First-principles data

compound & space group & case & theory & shortest Ga–Sb bond length at peak stress among bonds present in the unstrained crystal [Å] & max. Ga-Sb interatomic distance at max. stress (zero-strain neighbor list) [Å] \\
\hline
GaSb & F-43m & constant hydrostatic P = −2 GPa, (111)[11-2] shear, other σ_ij relaxed, stress and strain referenced to the state under P alone & r2SCAN & 2.68 & 2.79 \\